{"compound": "NiCoAl", "space_group": "F-43m, #216", "system": "-2.25% isotropic strain within the (001) plane", "method": "PW91", "total magnetic moment per atom [μB/atom]": 0.4}